First-principles data

PdGeS3 (C2/m) by rev-vdW-DF2 => volumetric mass density 4.24 g/cm^3, energy relative to competing phases -5 meV/atom; vs measured: PdGeS3 (monoclinic): density = 4.298 g/cm³ (X-ray density)
BrTe2Tl5 (I4/mcm, tetragonal) by r2SCAN => volumetric mass density 8.23 g/cm^3, energy relative to competing phases -9 meV/atom, E_coh per atom 2.56 eV per atom
Zr3Ir (I-42m) by r2SCAN => volumetric mass density 9.30 g/cm^3, energy relative to competing phases 1 meV/atom, E_coh per atom 6.62 eV per atom, DOS at EF 1.00 per eV per atom
AlGeS3 (P-31m, trigonal) by r2SCAN+D4 => volumetric mass density 3.19 g/cm^3, energy relative to competing phases 58 meV/atom
BeThO3 (P21) by r2SCAN+rVV10 => volumetric mass density 7.72 g/cm^3, E_coh per atom 7.30 eV per atom
O4OsSn3W (R3m, rhombohedral) by r2SCAN+rVV10 => volumetric mass density 8.75 g/cm^3, energy relative to competing phases 150 meV/atom, E_coh per atom 5.55 eV per atom
Ag4BrCuI4 (I4, tetragonal) by r2SCAN+rVV10 => volumetric mass density 6.85 g/cm^3, energy relative to competing phases 56 meV/atom, E_coh per atom 2.64 eV per atom
BiPbPd3S2 (R-3m, rhombohedral) by r2SCAN => volumetric mass density 8.96 g/cm^3, energy relative to competing phases 30 meV/atom, E_coh per atom 3.75 eV per atom, DOS at EF 0.35 per eV per atom